Q: What does rev-vdW-DF2 give for Br1 Cu1 O1 Pb1 in P21/m, #11?
A: The net magnetization is 0.00 Bohr magnetons per atom.

Task: estimate the r2SCAN+rVV10 result for Cs2CdBr6 in P21/c.
Answer: net magnetization 0.00 Bohr magnetons per atom

Task: estimate the r2SCAN result for Eu1 Li2 S4 Si1 in I-42m, #121 (remark: the magnetic order is undecided).
Answer: net magnetization 0.88 Bohr magnetons per atom

Task: estimate the r2SCAN result for P1 Pt5 Tl1 in P4/mmm, #123.
Answer: net magnetization 0.00 Bohr magnetons per atom

Q: What does r2SCAN give for Hf1 Ir1 Si1 in Pnma, #62?
A: The net magnetization is 0.00 Bohr magnetons per atom.

Q: What does r2SCAN give for Ba3 O20 Si4 Te1 Zn6 in C2/m, #12?
A: The net magnetization is 0.00 Bohr magnetons per atom.

Q: What does r2SCAN give for H3 Na5 O4 in Cm, #8?
A: The net magnetization is 0.00 Bohr magnetons per atom.

Task: estimate the r2SCAN+rVV10 result for I-Cu2WS4 in I-42m, #121.
Answer: net magnetization 0.00 Bohr magnetons per atom

Q: What does r2SCAN give for Cd1 S4 Sn1 Sr1 in I-4, #82?
A: The net magnetization is 0.00 Bohr magnetons per atom.

Q: What does r2SCAN give for Si2 U3 in P4/mbm, #127?
A: The net magnetization is 0.00 Bohr magnetons per atom.

Q: What does r2SCAN give for Be2 O7 Si2 Sr1 in Pmn21, #31?
A: The net magnetization is 0.00 Bohr magnetons per atom.

Task: estimate the r2SCAN+rVV10 result for HgCdO2 in P63/mmc.
Answer: net magnetization 0.00 Bohr magnetons per atom